| Crystal | Case | Functional | Remark | Harmonic wavenumber [cm-1] |
|---|---|---|---|---|
| low-cristobalite SiO2(101) (single-silanol coverage: 4.9 nm⁻²) | gain peak (mostly the symmetric C-H stretch of CH3 bonded to Hf) in the infrared difference spectrum (after less before, reacting groups only, field normal to the surface, 20 cm-1 line width) of the step O-H* + HfCp2Me2 → O-Hf(C5H5)2Me* + CH4, in-plane cell area of 1.6 nm² | r2SCAN+rVV10 | such values missed their lab check in r2SCAN+rVV10; the product may have lower forms | 2971 |